MgB2C2 (space group Pnnm), +5.4% shear strain between [010] and [001]
functional: r2SCAN
energy relative to the unstrained structure: 5.587 meV atom⁻¹
shearing stress: 3.592 GPa

NiPt (space group R-3m), +0.75% biaxial strain in the (10-10) plane
functional: CHGNet 0.3.0 (machine-learned potential)
energy relative to the unstrained structure: 0.731 meV atom⁻¹
average in-plane normal stress (+ tensile, − compressive): 1.280 GPa

Ga$_{2}$BP$_{3}$ (space group Cmc2$_{1}$), uniaxial strain ε = +1.5% along [010]
functional: PBEsol
energy relative to the unstrained structure: 2.260 meV atom⁻¹
longitudinal stress in uniaxial tension (+) or compression (−): 2.874 GPa

SiC (space group C2/m), -3.6% [100] uniaxial strain, lateral dimensions fixed
functional: r2SCAN
energy relative to the unstrained structure: 20.51 meV atom⁻¹
longitudinal stress in uniaxial tension (+) or compression (−): -17.23 GPa

BaMgZrSe$_{4}$ (space group P4/nbm), (001)-plane biaxial strain: +2.4%
functional: PBEsol
energy relative to the unstrained structure: 5.580 meV atom⁻¹
average in-plane normal stress (+ tensile, − compressive): 1.153 GPa

TiTaGaC (space group P-3m1), +3% biaxial strain in the (0001) plane, other dimensions held
functional: MACE-MPA-0 (machine-learned potential)
energy relative to the unstrained structure: 29.41 meV atom⁻¹
average in-plane normal stress (+ tensile, − compressive): 10.40 GPa

SiO$_{2}$ (space group P6$_{3}$22), uniaxial strain ε = +2.4% along [0001]
functional: PET-OMAD-S (machine-learned potential)
energy relative to the unstrained structure: 5.911 meV atom⁻¹
longitudinal stress in uniaxial tension (+) or compression (−): 5.011 GPa

Sr$_{2}$AlNbO$_{6}$ (space group Fm$\bar{3}$m), (111)-plane biaxial strain: +3%, cell clamped out of plane
functional: PBEsol
energy relative to the unstrained structure: 26.03 meV atom⁻¹
average in-plane normal stress (+ tensile, − compressive): 11.47 GPa

In$_{4}$Sn (space group C2/m), (001)-plane biaxial strain: +1.5%
functional: rev-vdW-DF2
remark: doubtful
energy relative to the unstrained structure: 2.749 meV atom⁻¹

InAl$_{2}$NAs$_{2}$ (space group Imm2), (100)-plane biaxial strain: -1.5%
functional: r²SCAN+SOC
energy relative to the unstrained structure: 5.338 meV atom⁻¹
average in-plane normal stress (+ tensile, − compressive): -2.921 GPa

CuC$_{2}$N$_{3}$ (space group Cmcm), (001)-plane biaxial strain: +2%, cell clamped out of plane
functional: rVV10
energy relative to the unstrained structure: 1.025 meV atom⁻¹
average in-plane normal stress (+ tensile, − compressive): 0.571 GPa

CsKAg$_{2}$O$_{4}$ (space group C2), (001)-plane biaxial strain: -1%
functional: PBEsol
energy relative to the unstrained structure: 0.547 meV atom⁻¹
average in-plane normal stress (+ tensile, − compressive): -0.397 GPa